formula; space group; system; theory; calculated band gap [eV]
Ni2Te; Cmcm; on the lattice of Ni2Se; HSE03; 0.0
KTlIn2ICl3; Pm; -; hybrid DFT (HSE06); 2.7